antiparallel bilayer of MoSi2N4 with its upper layer shifted 7/12 of the cell's long diagonal from AbBcBbA AcCbCcA stacking, sites lettered from the bottom, anions in capitals, AbBcBbA BaAcAaB is at 1/3 by r²SCAN+rVV10 (remark: not checked against measurements) -> energy relative to AbBcBbA BaAcAaB stacking 40.03 meV per unit cell, interlayer distance between facing atomic planes 3.119 Å